Simulation summary

amorphous multicomponent oxide with In, Ga and Zn cations in a mole ratio of 1:4:1, O atom (of a hydroxyl; neighbours Ga at 1.87 Å (which has 5 O), Ga at 1.98 Å (5 O); H at 0.964 Å; 0.96 Å from the defect) at interstitial H (charge +1; as a hydroxyl; nearest metals Ga at 2.5 Å, Ga at 2.5 Å, Ga at 2.8 Å, Ga at 2.8 Å and In at 3.0 Å) by r²SCAN (remark: such values missed their lab check; a learned potential made the glass) => ¹⁷O quadrupolar coupling constant C_Q -6.95 MHz, asymmetry parameter η of the electric field gradient tensor 0.47
IrSi (space group No. 62), Si-site Fe, chemical potentials bounded by the elemental phases or spontaneous vacancy formation, competing compounds not considered by RPBE on r2SCAN geometries (remark: not checked against measurements) => solution energy of Fe under Ir-rich conditions, relative to bulk Fe 1.04 eV, solution energy of Fe under Si-rich conditions, relative to bulk Fe 2.37 eV